Simulation summary

[HSE06-D3(BJ)//r2SCAN+rVV10] amorphous Si3N4 with 4.3 NH2 and 4.3 NH per nm², reaction Mo(PhEt)2 → Mo(PhEt)* + PhEt (Mo(PhEt)2 = bis(ethylbenzene)molybdenum) at a full inhibitor layer of butanal (bound by butanal → C4H8O*; 0.9 per nm²), 1.16 nm² cell (remark: not checked against measurements; from a constrained structure, not a true saddle; its edge-sharing tetrahedra may be unusually reactive; one patch of a glass that a learned potential made; the slab has a lower form): apparent barrier (transition state vs. separated reactants) = 0.36 eV, ΔETS = ETS(with inhibitor) − ETS(without inhibitor), best site on each surface = -0.34 eV
[ωB97M(2)//PBE0-D3(BJ)] gas-phase reaction [Y(NEtMe)3]2 → 2 Y(NEtMe)3 (remark: not checked against measurements): ΔH_298K of dissociation = 246.4 kJ/mol
[HSE06-D3(BJ)//r2SCAN+rVV10] amorphous Al2O3 with 7.2×10¹⁴ OH/cm², reaction O-H* + WOCl4 → O-WOCl3* + HCl, 1.11 nm² cell (remark: r2SCAN+rVV10 missed its lab check on barriers; a higher saddle may lie on the way; includes a surface proton's move; one patch of a glass that a learned potential made; other bonds change too; the slab has a lower form): reaction barrier from the adsorbed state = 0.45 eV
[ωB97M-V without VV10//ωB97X-D3(BJ)] gaseous ZnMe(NEt2), name: (diethylamido)(methyl)zinc: dipole moment = 0.12 D
[B2GP-PLYP-D3(BJ)//ωB97X-D3(BJ)] gaseous GaMe2(tBu), name: (tert-butyl)dimethylgallium (remark: not checked against measurements): adiabatic ionization energy = 7.49 eV
[BEEF-vdW on rescaled rev-vdW-DF2 geometries] single Ge-for-Co substitution 0.9 Å under the mixed Co–Si termination of CoSi(100), Ge relaxes off the site (remark: the same calculation in rev-vdW-DF2 missed its lab check on pure metals; the clean slab may be magnetic): energy to replace one cobalt atom with germanium, using solid germanium and ferromagnetic solid cobalt as reservoirs = 0.77 eV
[r2SCAN+rVV10] Cl* on clean TiC(100), coverage 0.82 per nm² (remark: this method missed its lab check): adsorption energy (negative if bound) = -2.73 eV, ΔE_ads relative to ½ Cl2(g) = -1.42 eV
[r2SCAN on r2SCAN+rVV10 geometries] uncovered (111) face of iridium, C atom (in C8H13Pt; bonded to 3 C) of the adsorbed product of the step Pt(MeCp)Me3 → Pt(MeCp)Me2* + Me*, coverage 0.98 per nm² (remark: the product may have lower forms): C Bader charge (ground state) = -0.07 e, q_Bader(C) with the core hole (hole charge included) = -1.19 e, change in adsorbate Bader electron population from the ground state to the core-hole state (overestimates electron transfer) = 0.92
[r2SCAN+rVV10] a free-standing (010) film of 8 cation layers cut from polar orthorhombic (Pca21) Hf0.5Zr0.5O2, polar axis c, Hf and Zr in alternate planes, in-plane lattice relaxed, with areas as cut, bare (remark: not checked against measurements): cation sublattice layer spacing L1–L2 (L1 at the surface, both faces averaged) = 2.263 Å, cation sublattice layer spacing L2–L3 (L1 at the surface, both faces averaged) = 2.701 Å, cation sublattice layer spacing L3–L4 (L1 at the surface, both faces averaged) = 2.333 Å, cation sublattice layer spacing L4–L5 (L1 at the surface, both faces averaged) = 2.696 Å
[r2SCAN+rVV10] Ir5 cluster on Ru(0001), lowest heaped or upright form: shortest Ir-Ir distance in the cluster = 2.45 Å, shortest interatomic distance to Ru in the surface = 2.38 Å, cluster net charge from Bader analysis = -0.98 e, net spin magnetization of the cluster by Hirshfeld partitioning = 0.0 μ_B, energy to detach the cluster from the support with its shape held frozen (positive if bound) = 17.00 eV
[HSE06 on r2SCAN geometries] amorphous Ga2O3, O atom (of a hydroxyl; neighbours Ga at 1.94 Å (which has 5 O); H at 0.971 Å; 0.97 Å from the defect) at interstitial H (charge -1; as a hydroxyl; nearest metals Ga at 2.6 Å, Ga at 2.6 Å, Ga at 2.8 Å, Ga at 2.9 Å and Ga at 3.1 Å) (remark: such values missed their lab check; a learned potential made the glass; metals trap two of the electrons, and in HSE06 such forms are almost never as stable as charge +1; includes a lasting rearrangement of the glass; the sign means little, as η is near 1): ¹⁷O C_Q = -6.52 MHz, EFG asymmetry parameter η = 0.90
[B2GP-PLYP-D3(BJ)//ωB97X-D3(BJ)] gaseous Ir(allyl)(CO)2, name: (allyl)dicarbonyliridium (remark: not checked against measurements): vertical IP = 8.37 eV, adiabatic ionization energy = 8.26 eV, E(neutral) − E(anion) with both at the neutral equilibrium geometry = 0.28 eV, AEA = 0.61 eV, VDE (anion) = 0.83 eV
[HSE06 on r2SCAN+rVV10 geometries] a bilayer of H-WSTe (S-W-Te from the bottom) on WSe2 in AbA CaC stacking, sites lettered from the bottom, anions in capitals, strained to a common lattice (remark: not checked against measurements): absolute Γ-point VBM position (referenced to the vacuum above) = -3.881 eV, contribution of layer 1 from the bottom to the valence band maximum = 65 %, contribution of layer 2 from the bottom to the valence band maximum = 35 %, conduction band minimum at 0.56 of the way along Γ–K relative to the top vacuum level = -2.852 eV, CBM weight on layer 1 from the bottom = 2 %, CBM weight on layer 2 from the bottom = 98 %
[ωB97M-V/SMD//B3LYP-D4] the intermediate in the aqueous cleavage of the In-O bond of In(OH)F(H2O)-OIn(OH)2(H2O) (a cluster model of In2O3) by HF2⁻, 3 further explicit waters, etchant at 1 mol/L, a path on which the metal first binds the new group; at this point: with the bond whole and a new group other than water on the metal: In(central)–O(leaving) Wiberg index = 0.34, partial charge on the central In from IAO population analysis = 1.59 e, IAO-derived partial atomic charge on the O being displaced = -0.91 e
[rev-vdW-DF2//r2SCAN+rVV10] amorphous SiO2 with 4.1×10¹⁴ OH/cm², bis(ethylbenzene)molybdenum adsorbed on a full inhibitor layer of (dimethylamino)trimethylsilane (bound by SiMe3(NMe2) + H* → SiC3H9* + C2H7N; 2.8 per nm²), less one molecule per cell,, 1.45 nm² cell (remark: not checked against measurements; one patch of a glass that a learned potential made; the slab has a lower form): molecular adsorption energy, E(surface + molecule) − E(surface) − E(molecule) = -0.78 eV
[transition-state theory on CCSD(T)//PBE0-D3(BJ)] gas-phase reaction Si(nBu)(OMe)3 → SiH(OMe)3 + C4H8, C4H8: 1-butene (remark: not checked against measurements): log10 of the high-pressure-limit unimolecular rate constant k∞ in s⁻¹ at 200 °C = -24.2, log10 of the high-pressure-limit unimolecular rate constant k∞ in s⁻¹ at 300 °C = -17.7, log10 of the high-pressure-limit unimolecular rate constant k∞ in s⁻¹ at 400 °C = -13.2